Simulation summary

compound, space group, system, experiment, method, result
CuTiO2, Cmcm, -, -, r2SCAN+U, theoretical density 5.04 g cm⁻³; decomposition energy ΔE_d (compound minus competing phases) 138 meV per atom; DOS at the Fermi level 0.13 per eV per atom
germanium selenide (GeSe), "P213, cubic", -, "GeSe (Pnma): density = 5.6 g/cm³, cohesive energy = 642 kJ/mol (heats of formation)", r²SCAN, theoretical density 5.01 g cm⁻³; cohesive energy 3.37 eV atom⁻¹
Sc2S3, R-3c, -, "Sc2S3 (Fddd): density = 2.897 g/cm³ (pycnometry), cohesive energy = 5.71 eV per atom (heats of formation)", r²SCAN, theoretical density 2.92 g cm⁻³; decomposition energy ΔE_d (compound minus competing phases) 37 meV per atom; cohesive energy 5.54 eV atom⁻¹
LaZr3N5, "R3m, rhombohedral", -, -, r²SCAN, theoretical density 6.58 g cm⁻³; decomposition energy ΔE_d (compound minus competing phases) 122 meV per atom; cohesive energy 6.68 eV atom⁻¹
Sb2SiTe5, "P-1, triclinic", -, -, r2SCAN+rVV10, theoretical density 5.79 g cm⁻³; decomposition energy ΔE_d (compound minus competing phases) 12 meV per atom; cohesive energy 2.98 eV atom⁻¹; DOS at the Fermi level 0.12 per eV per atom
LiSi3N4, Cmc21, -, -, r²SCAN, theoretical density 2.91 g cm⁻³; decomposition energy ΔE_d (compound minus competing phases) 58 meV per atom; cohesive energy 5.56 eV atom⁻¹
La3ScGe3, "P21/c, monoclinic", -, -, r²SCAN, theoretical density 5.83 g cm⁻³; decomposition energy ΔE_d (compound minus competing phases) 38 meV per atom; cohesive energy 4.85 eV atom⁻¹; DOS at the Fermi level 0.07 per eV per atom
CoGeS4, "P1, triclinic", -, -, r2SCAN+rVV10, theoretical density 3.83 g cm⁻³; decomposition energy ΔE_d (compound minus competing phases) 92 meV per atom; cohesive energy 3.92 eV atom⁻¹; DOS at the Fermi level 0.05 per eV per atom
K10MgSc8GeS20, "P2, monoclinic", -, -, HSE06, theoretical density 2.70 g cm⁻³; decomposition energy ΔE_d (compound minus competing phases) 49 meV per atom
W4Mo, "I4/m, tetragonal", -, -, r²SCAN, theoretical density 17.41 g cm⁻³; decomposition energy ΔE_d (compound minus competing phases) 3 meV per atom; cohesive energy 7.50 eV atom⁻¹; DOS at the Fermi level 0.41 per eV per atom
MgTi(BO3)2, "R-3, rhombohedral", -, -, r2SCAN+U, theoretical density 3.46 g cm⁻³
TaMoO4, I41md, -, -, r²SCAN, theoretical density 7.96 g cm⁻³; decomposition energy ΔE_d (compound minus competing phases) 53 meV per atom; cohesive energy 6.70 eV atom⁻¹
antimony monoiodide (SbI), "P21/m, monoclinic", without spin polarization, -, r2SCAN+rVV10, theoretical density 5.14 g cm⁻³; cohesive energy 2.28 eV atom⁻¹; DOS at the Fermi level 0.004 per eV per atom
Hf3N2, "I4/mmm, tetragonal", -, -, r²SCAN, theoretical density 13.52 g cm⁻³; cohesive energy 7.28 eV atom⁻¹; DOS at the Fermi level 0.299 per eV per atom
YAl3N4, "Pmc21, orthorhombic", -, -, r²SCAN, theoretical density 4.01 g cm⁻³; decomposition energy ΔE_d (compound minus competing phases) 43 meV per atom; cohesive energy 5.93 eV atom⁻¹
BaSrZrO4, "Cmcm, orthorhombic", -, -, r²SCAN, theoretical density 5.63 g cm⁻³; decomposition energy ΔE_d (compound minus competing phases) 33 meV per atom; cohesive energy 6.37 eV atom⁻¹
SrCuSb2O5, P4/mbm, -, -, r²SCAN, theoretical density 6.52 g cm⁻³; decomposition energy ΔE_d (compound minus competing phases) 306 meV per atom; cohesive energy 4.29 eV atom⁻¹; DOS at the Fermi level 0.16 per eV per atom
BiNi3O6, "P212121, orthorhombic", -, -, r2SCAN+U+rVV10, theoretical density 7.64 g cm⁻³; decomposition energy ΔE_d (compound minus competing phases) 67 meV per atom; DOS at the Fermi level 0.20 per eV per atom
Ca2SnS4, "I-42d, tetragonal", -, "Ca2SnS4 (orthorhombic, Pnma): density = 2.9256 g/cm³ (calculated from X-ray cell)", r2SCAN+rVV10, theoretical density 2.91 g cm⁻³; decomposition energy ΔE_d (compound minus competing phases) 64 meV per atom; cohesive energy 4.47 eV atom⁻¹
WMo2N, "C2221, orthorhombic", -, -, r²SCAN, theoretical density 12.30 g cm⁻³; decomposition energy ΔE_d (compound minus competing phases) 121 meV per atom; cohesive energy 6.16 eV atom⁻¹; DOS at the Fermi level 0.59 per eV per atom
Y3GeTaCl5, P21/m, -, -, r2SCAN+rVV10, theoretical density 5.02 g cm⁻³; decomposition energy ΔE_d (compound minus competing phases) 85 meV per atom; cohesive energy 5.18 eV atom⁻¹; DOS at the Fermi level 0.27 per eV per atom
RbRuO2, Cmcm, -, -, r²SCAN, theoretical density 4.17 g cm⁻³; decomposition energy ΔE_d (compound minus competing phases) 112 meV per atom; cohesive energy 4.39 eV atom⁻¹
Y2Sn2Te, "Amm2, orthorhombic", -, -, r²SCAN, theoretical density 6.03 g cm⁻³; decomposition energy ΔE_d (compound minus competing phases) 275 meV per atom; cohesive energy 4.19 eV atom⁻¹; DOS at the Fermi level 0.32 per eV per atom
RuOs2Ir, Amm2, -, -, r²SCAN, theoretical density 20.04 g cm⁻³; cohesive energy 7.38 eV atom⁻¹; DOS at the Fermi level 0.801 per eV per atom
Bi2NiO5, "P21/c, monoclinic", -, -, r2SCAN+U+rVV10, theoretical density 8.31 g cm⁻³; decomposition energy ΔE_d (compound minus competing phases) 43 meV per atom
ZnTi2GeS6, Pm, -, -, r2SCAN+rVV10, theoretical density 3.55 g cm⁻³; decomposition energy ΔE_d (compound minus competing phases) 37 meV per atom; cohesive energy 4.53 eV atom⁻¹; DOS at the Fermi level 0.13 per eV per atom
BaCr2Te4, P2/c, -, -, r²SCAN, theoretical density 5.42 g cm⁻³; decomposition energy ΔE_d (compound minus competing phases) 51 meV per atom; cohesive energy 3.47 eV atom⁻¹
Sc6MnNi, P21/m, -, -, r²SCAN, theoretical density 3.73 g cm⁻³; decomposition energy ΔE_d (compound minus competing phases) 27 meV per atom; cohesive energy 4.13 eV atom⁻¹; DOS at the Fermi level 0.93 per eV per atom
Co3TiS5, "P-3m1, trigonal", -, -, r2SCAN+rVV10, theoretical density 4.75 g cm⁻³; decomposition energy ΔE_d (compound minus competing phases) 15 meV per atom; cohesive energy 4.76 eV atom⁻¹; DOS at the Fermi level 0.14 per eV per atom
Ca2Fe2TaN5, Pnnm, -, -, r²SCAN, theoretical density 5.74 g cm⁻³; decomposition energy ΔE_d (compound minus competing phases) 101 meV per atom; cohesive energy 5.39 eV atom⁻¹
CuCd2O3, "Immm, orthorhombic", -, -, r2SCAN+U, theoretical density 7.73 g cm⁻³
Mn13Pd7Ga, "I4mm, tetragonal", -, -, r²SCAN, theoretical density 8.21 g cm⁻³; decomposition energy ΔE_d (compound minus competing phases) 37 meV per atom; cohesive energy 3.86 eV atom⁻¹; DOS at the Fermi level 0.30 per eV per atom